Simulation summary

- ordered CdS0.5Se0.5 (010) surface (Pmmn), 11.0 Å film: GGA-PBEsol surface energy 0.33 J/m²